DFT results

β-Si3N4(0001) with 6.0 NH2 and 6.0 NH per nm², band of the Hf-N stretch of NH2 bonded to Hf (mixed with the motion of the slab's own bonds; one mode per cell) at the reacting site after the step N-H* + N-Hf(NH2)3* → (N)2Hf(NH2)2* + NH3 (earlier: HfCl4 binds at N-H and loses Cl as HCl, then NH3 replaces the grafted group's Cl with NH2, releasing HCl (three times)), 1.5 nm² cell
functional: r2SCAN+rVV10
remark: the product may have lower forms; less sure, as it couples to atoms that were held
proportion of the band due to the named motion: 51 %

clean (0001) surface of ruthenium, band of the skeletal bend at C bonded to Co, O and three Ru (one mode per cell) at the reacting site after the step CoCp(CO)2 → Co(C5H5)(CO)* + CO*, slab model with a cell area of 1.0 nm²
functional: r2SCAN+rVV10
remark: the product may have lower forms
proportion of the band due to the named motion: 35 %

amorphous InGaZnO4 with 6.9 OH per nm², band of the skeletal bend at N bonded to two C and Si (mixed with the skeletal bend at SiH2 bonded to N and O; N-Si stretch of SiH2 bonded to N and O; the 2nd highest in wavenumber of 3 such; one mode per cell) at the reacting site before the step O-SiH2(NEt2)* + H2O → O-SiH2(OH)* + HNEt2 (earlier: SiH2(NEt2)2 binds at O-H and loses NEt2 as HNEt2), 1.2 nm² cell
functional: r2SCAN+rVV10
remark: one small patch, and a learned potential made the glass
proportion of the band due to the named motion: 21 %

alpha-cristobalite SiO2 (101) surface carrying 4.9 × 10¹⁴ single silanols/cm², band of the Hf-O stretch of OH bonded to Hf (mixed with the bend of OH bonded to Hf; the 2nd highest in wavenumber of 3 such; one mode per cell) at the reacting site before the step Hf-O-H* + GaMe3 → Hf-O-GaMe2* + CH4 (earlier: HfCl4 binds at O-H and loses Cl as HCl, then H2O replaces the grafted group's Cl with OH, releasing HCl (three times)), slab model with a cell area of 1.6 nm²
functional: r2SCAN+rVV10
remark: less sure, as it couples to atoms that were held
proportion of the band due to the named motion: 52 %

chlorine-terminated Si(001) 2×1 surface, band of the symmetric Si-Cl stretch of Cl bonded to Si (mixed with the Si-Si stretch of Si bonded to three Cl and Si; motion of the slab's own bonds; one mode per cell) at the reacting site after the step SiCl2(g) + Cl* → SiCl3* (at a surface Si atom), slab model with a cell area of 2.4 nm²
functional: r2SCAN+rVV10
remark: the product may have lower forms; less sure, as it couples to atoms that were held
proportion of the band due to the named motion: 48 %

clean (110) surface of molybdenum, band of the skeletal bend at C bonded to three C and Ru (mixed with the rock of CH3 bonded to C; the highest in wavenumber of 3 such; one mode per cell) at the reacting site after the step Ru(dmbd)(CO)3 → Ru(dmbd)(CO)2* + CO* (dmbd = 2,3-dimethylbutadiene), slab model with a cell area of 1.1 nm²
functional: r2SCAN+rVV10
remark: the product may have lower forms
proportion of the band due to the named motion: 50 %